Computed values

Compound  Space group  Theory  Remark  Iodine loss energy referenced to the elemental solid [eV per I atom]
trigonal TiIBr  P3m1, no. 156  r2SCAN+D4  the crystal is unstable  1.35
trigonal Ca$_{2}$SnI$_{3}$  P-3m1, no. 164  r2SCAN+rVV10  the crystal is unstable  1.96
trigonal Cd$_{2}$SeI$_{2}$  P-3m1, no. 164  r2SCAN+D4  the crystal is unstable  0.97
rhombohedral ZrIBr  R3m, no. 160  r2SCAN+D4  the crystal is unstable  1.36